compound; space group; functional; remark; result
La4 Si3; I-43d, No. 220; MS0; doubtful: the average over energy may be far from the value at the Fermi level itself, and can even change the other way; mean density of states in a window of roughly ±0.4 eV centred on EF 0.400 states/eV per atom
AgHg2AlS4; I-42m; HISS; -; effective mass of electrons 0.18 m_0